Computed values

Calculations on cubic Hg2Ta2O7 [#227] with r2SCAN+rVV10 yield a volume of 13.0 Å^3/atom.

Calculations on cubic W17Re12 [#217] with r²SCAN yield a bulk modulus of 340 GPa.

With r2SCAN+rVV10, we obtain for rhombohedral Li3ThSnAs3 [#166] an area-averaged γ of the equilibrium crystal shape (ECS) of 0.55 J/m², a surface area fraction of the dominant form on the equilibrium crystal shape of 42 %, a degree of flatness of the equilibrium particle shape of 1.69, an elongation of the crystal's equilibrium form of 1, a Wulff shape sphericity Ψ of 0.82 and a formation energy E_f of 5 nm NPs of -0.794 eV atom⁻¹.

Calculations on Ac5Si4 [Pnma] with r²SCAN yield a formation energy of -0.64 eV atom⁻¹.

Calculations on Zn9B2N8 [P213] with r²SCAN yield a formation energy of -0.12 eV atom⁻¹.

Calculations on the (001) surface of CsB2C4N [C2/c] with r2SCAN+rVV10 yield a surface energy of 0.41 J/m².

With r²SCAN, we obtain for BaHfN2 [R-3m] a magnetic moment of 0.00 μB per atom.

Calculations on La4InAlTiTa4O20 [P-1] with r²SCAN yield a ρ_calc of 6.36 g/cm^3 and a cohesive energy of the solid of 6.98 eV atom⁻¹.

With r²SCAN, we obtain for tetragonal Li2MgC3 [#118] a r2SCAN high-frequency relative permittivity of 5.58.

With r²SCAN, we obtain for the (10-1) surface of Sc6As5S [C2/m] an Ead (intact H2O, r2SCAN) of -0.82 eV.

With r²SCAN, we obtain for Co15CuB16 [Pm] (no spin) a formation energy of -0.25 eV atom⁻¹.

With r²SCAN, we obtain for SnGeSi2 [I-42d] a hydrogenic donor binding energy of 20.1 meV, an orbit radius of a donor electron in the hydrogenic model of 24.4 Å and an ε_static (point-charge screening) of 14.3.

With r²SCAN, we obtain for monoclinic KNa10Al11O22 [#8] a theoretical E_gap of 3.50 eV.

With r²SCAN, we obtain for a (102) slab of orthorhombic Ir4SnSb3 [#59] a surface energy of 1.07 J/m².

With r²SCAN, we obtain for monoclinic AgPd7O12 [#10] a bulk modulus of 176 GPa.

Calculations on monoclinic HgV2TeO8 [#14] with r²SCAN yield a ρ_calc of 4.97 g/cm^3, an energy relative to competing phases of 43 meV per atom and a cohesive energy of the solid of 4.66 eV atom⁻¹.

With r²SCAN, we obtain for the (101) surface of Ni2Pt9CuZn3Al [Pmmm] a meta-GGA (r2SCAN) adsorption energy for *H of -0.72 eV, a r2SCAN Ead(OH) of -0.26 eV and an E_ads(H) − E_ads(OH) (r²SCAN) of -0.46 eV.

Calculations on trigonal K7AgCrV8Te7O48 [#143] with HSE yield a theoretical energy gap including spin-orbit interaction of 2.32 eV.

With r²SCAN, we obtain for a (11-20) slab of rhombohedral Ba4Zr3O9(TeO3) [#160] a surface energy of 1.41 J/m².

Calculations on a (001) slab of orthorhombic MgIr3Ge2 [#62] with r²SCAN yield an Ead (intact H2O, r2SCAN) of -0.86 eV.

Calculations on orthorhombic TlIn2O3(OH)3 [#62] with HSE06+D3 yield a formation energy of -1.27 eV atom⁻¹.

With RPBE, we obtain for the (0001) surface of Rh7Au5Be10 [R-3m] a RPBE adsorption energy of H of -0.04 eV.

Calculations on tetragonal MgCd3Te4 [#121] with r2SCAN+rVV10 yield a magnetic moment of 0.00 μB per atom.

Calculations on tetragonal MgHg3S4 [#121] with r2SCAN+rVV10 yield a bulk modulus of 61 GPa.

Calculations on cubic Ba3Au2Se2 [#199] with r²SCAN yield a magnetic moment of 0.00 μB per atom.

With r²SCAN, we obtain for hexagonal BaZr8Te9 [#187] a volume of 25.7 Å^3/atom.

Calculations on Zn2SbBr2 [P21] with r²SCAN yield a magnetic moment of 0.00 μB per atom.

With r2SCAN+rVV10, we obtain for rhombohedral Bi2SeS2 [#166] a bulk modulus of 35 GPa.

With r²SCAN, we obtain for a (100) slab of tetragonal TiTaO4 [#109] an E_vac − E_VBM of 4.30 eV.

Calculations on orthorhombic MgAl2Te3Se [#39] with HSE yield a theoretical minimum direct energy gap of 1.74 eV and a theoretical energy gap including spin-orbit interaction of 1.61 eV.

With r²SCAN, we obtain for HfAs2O7 [Cc] a volume of 14.7 Å^3/atom.

Calculations on cubic TlBaSnTaO6 [#216] with r²SCAN yield a CBM effective mass of 0.38 mₑ.